Computed values

formula	space group	system	method	result
(101) RhPdBi<sub>4</sub> surface	#123	11.6 Å film	r2SCAN+SOC	theoretical band gap 0.00 eV
BaIr<sub>2</sub>Sn<sub>2</sub>	#67	Pt<sub>Ir</sub> center (4-fold site), 1 in 12	PBEsol	substitution energy -0.69 eV